Computed values

| Crystal | Space group | Functional | Remark | Directionally averaged hole effective mass (harmonic mean) [m0] |
|---|---|---|---|---|
| monoclinic ordered YGa1.5Al1.5N4 | Pm, No. 6 | DFT-PBEsol | - | 1.816 |
| SnSSe | P2/m | PBE+D3(BJ) | doubtful | 1.188 |
| tetragonal SnSi2C3 | I-4m2, No. 119 | mBJ | - | 0.488 |
| monoclinic ordered InGa0.5Al0.5S3 | Cm, No. 8 | DFT-PBEsol | - | 0.933 |